BrCl2I (Cm) was studied in rVV10 (remark: doubtful: the cell and its end members may not have kept one structure), where its alloy formation enthalpy from the Cm parent compounds ICl and BrCl equals 1.690 meV atom⁻¹.